crystal; space group; case; method; calculated bandgap [eV]
BaAl₄O₇; No. 15; +3.6% axial strain in the [001] direction; r2SCAN-L; 4.14